Calculated properties

At the GGA-PBEsol level, the (010) surface plane of monoclinic ClH2O2Tb (space group #11) (5.4 Å film) (remark: not the ground state) shows a largest local magnetic moment (spin contribution) of 5.823 μB. According to HSE06, the (010) surface plane of monoclinic Ag2Ba2CaS4 (space group #12) (4.0 Å film) has a nearest-neighbor distance averaged over all atoms of 2.611 angstrom, a height difference between the highest and lowest nuclei in the film of 4.112 angstrom and a minimum interatomic distance of 2.414 angstrom. At the GGA-PBEsol level, the (10-10) surface plane of hexagonal BiCa (space group #194) (4.2 Å film) (remark: doubtful) shows a workfunction of 2.63 eV. Experiment gives SnS2 (P-3m1) a band gap of 2.1 eV (n-type). At the r2SCAN50 level, Ta substituting for Sn in 2H-SnS2 (space group P-3m1) (1 in 9) (remark: doubtful) shows a calculated widest band gap in the vicinity of the Fermi level of 1.981 eV and a total magnetic moment per cell of 1 μB.